Calculated properties

Within r2SCAN, an additional H atom in a-Ru37Ta37N26 (averaged over supercells, most stable site in each) (remark: a learned potential made the glass) is found to have a shortest H–host distance of 1.77 angstrom and a number of host atoms coordinating H of 2.7.